Simulation summary

Ba$_2$IrPtIn$_4$ [Amm2] (+2% strain applied along the [010] axis) was studied in DFT-PBEsol, where its average DOS within approximately ±0.2 eV of the Fermi level equals 0.378 states/eV per atom, its energy relative to the unstrained structure equals 2.212 meV per atom and its σ (uniaxial, tension positive) equals 1.260 GPa.